[HSEsol] IrLaO₆Sb (space group P312, #149), (112̄0) surface, 10.6 Å film: magnetic moment = 0.11 μB per atom
[r2SCAN] Al₃Co₂Rh (space group P4/mmm, #123), (110) surface, 8.2 Å film: magnetic moment = 0.16 μB per atom
[r2SCAN] Fe₁₃Ir₃ (space group P4/mmm, #123): magnetic moment = 2.42 μB per atom
[HSE12s] Fe5Co (space group P-3m1), (11-20) surface, 5.9 Å film: magnetic moment = 2.85 μB per atom
[PBEsol] Co₄NiRu (space group Amm2, #38), (010) surface, 6.3 Å film: magnetic moment = 1.30 μB per atom
[PBEsol] BaBi₂Mn₂ (space group I4/mmm, #139) (remark: not the ground state): magnetic moment = 1.58 μB per atom
[LDA] FeIr₅ (space group Cm, #8), (010) surface, 6.8 Å film: magnetic moment = 0.51 μB per atom
[r2SCAN] EuF₇Sn (space group P2₁, #4): magnetic moment = 0.67 μB per atom